{"compound": "second transition state in the aqueous cleavage of the Ge-H bond of Ge(GeH3)(OH)2-H (a cluster model of germanium) by water", "system": "3 further explicit waters, in pure water, associative path; at this point: Ge-H breaks and H transfer", "method": "ωB97M-V/SMD//B3LYP-D4", "Wiberg bond index of the Ge–H bond to the leaving group": 0.38, "partial charge on the central Ge from IAO population analysis [e]": 1.22, "IAO atomic charge on the departing H atom [e]": -0.26}
{"compound": "second transition state in the aqueous oxidation of the Ge-H bond of GeH(SiH3)F-H (a cluster model of SiGe) by H2O2", "system": "3 further explicit waters, etchant at 1 mol/L, multistep oxidation; at this point: H-O forms, Ge-H breaks and O-O breaks", "method": "ωB97M-V/SMD//B3LYP-D4", "remark": "probably too high, as this functional overestimates saddles with a long O-O bond", "Wiberg bond index of the Ge–H bond to the leaving group": 0.66, "partial charge on the central Ge from IAO population analysis [e]": 0.81, "IAO atomic charge on the departing H atom [e]": -0.04}
{"compound": "GeH₂(SiH₃)-H dissolved in H2O", "system": "bond at the dash intact, prior to any attack", "method": "ωB97M-V/SMD//B3LYP-D4", "Wiberg bond index of the Ge–H bond to the leaving group": 0.97, "partial charge on the central Ge from IAO population analysis [e]": 0.23, "IAO atomic charge on the departing H atom [e]": -0.09, "HOMO energy [eV]": -10.049, "lowest unoccupied molecular orbital (LUMO) energy (state may be diffuse) [eV]": 1.314}
{"compound": "intermediate in the aqueous cleavage of the Ge-H bond of Ge(SiH3)2F-H (a cluster model of SiGe) by HF", "system": "3 further explicit waters, etchant at 1 mol/L, associative path; at this point: adduct", "method": "ωB97M-V/SMD//B3LYP-D4", "Wiberg bond index of the Ge–H bond to the leaving group": 0.94, "partial charge on the central Ge from IAO population analysis [e]": 0.56, "IAO atomic charge on the departing H atom [e]": -0.09}